{"compound": "Ga-site vacancy near the interface of Al₂O₃ on GaAs(001) terminated by Ga", "system": "distance into GaAs from interface 1 of 3.2 Å, interface 1 being the upper (001) face of GaAs with cation termination, against Al₂O₃, neighbours 4 As", "method": "TASK", "remark": "one site in one model; includes a wider rearrangement of the stack; the defect moves or rebonds away from this site; not converged with the cell's size; the same calculation in HSE06 missed its lab check", "energy of the +3/+1 transition level relative to the valence-band edge of GaAs [eV]": 0.02, "energy of the +1/-3 transition level relative to the valence-band edge of GaAs [eV]": 0.82}
{"compound": "BHF₂_ads on rhodium (100)", "method": "rev-vdW-DF2", "remark": "this method missed its lab check; some starts fell apart, so it may be short-lived", "chemisorption or physisorption energy (negative if bound) [eV]": -0.10, "formation energy E_f with respect to gaseous HF, BH₃ and H₂ [eV]": -3.05}
{"compound": "H_i in a-In-Hf-Zn-O (In:Hf:Zn = 3:1:2)", "system": "averaged over sites, EF = CBM, ½H₂ reference", "method": "HSE06 (relaxed in HSE06)", "remark": "a learned potential made the glass; not checked against measurements", "defect formation energy, q = +1 [eV]": -0.45, "formation energy in charge state -1 (hydride configurations only for charge -1) [eV]": 0.66}
{"compound": "m-phase HfO₂(001) on an amorphous SiO₂ layer", "system": "Si atom (bonded to 4 O at 1.58 to 1.79 Å; 2.3 Å from the defect's centre; 6.2 Å into the amorphous SiO2 from the other interface) at an O vacancy (charge +2; 6.2 Å into the amorphous SiO2 from the interface) in a stack", "method": "HSE06", "remark": "one small model of the interface; includes a wider rearrangement of the stack; not converged with the cell's size", "silicon partial atomic charge (IAO scheme, ground state) [e]": 1.84}